DFT results

Q: What does DFT-r2SCAN give for the Ti-Fe compound Ti4Fe (space group I4/m)?
A: The DOS within ~0.2 eV of EF is 1.213 states/eV per atom.